PW91 run on CdZn2Sb2 (space group No. 164) finished: density of states within about 0.2 eV of the Fermi level = 0.260 states/eV per atom
DFT (PBE) run on NaRhO2 (space group No. 166) finished: density of states within about 0.2 eV of the Fermi level = 0.160 states/eV per atom, mean Fermi velocity = 1.478 10⁵ m/s
DFT (r2SCAN) run on fluorite-type NbH2 finished: density of states within about 0.2 eV of the Fermi level = 0.315 states/eV per atom, mean Fermi velocity = 5.590 10⁵ m/s
PW91 run on purple plague (AuAl2) finished: density of states within about 0.2 eV of the Fermi level = 0.304 states/eV per atom, mean Fermi velocity = 10.87 10⁵ m/s
DFT (PBEsol) run on LaCuSb2 (space group P4/nmm) (remark: doubtful: the k-mesh, or the interpolation on it, may be too coarse) finished: density of states within about 0.2 eV of the Fermi level = 0.309 states/eV per atom
PBE+D3 run on CrB-type CaSi (space group Cmcm) finished: density of states within about 0.2 eV of the Fermi level = 0.426 states/eV per atom, mean Fermi velocity = 4.011 10⁵ m/s
DFT (PBE) run on AuCu2In (space group No. 164) finished: density of states within about 0.2 eV of the Fermi level = 0.320 states/eV per atom, mean Fermi velocity = 9.192 10⁵ m/s
DFT-LDA run on Pb2ZnSTe2 (space group No. 164) finished: density of states within about 0.2 eV of the Fermi level = 0.038 states/eV per atom, shear modulus (Hill average) = 21.05 GPa, Young's modulus (Hill average) = 56.51 GPa, elastic constant C11 = 85.07 GPa, elastic constant C12 = 48.42 GPa, elastic constant C13 = 46.28 GPa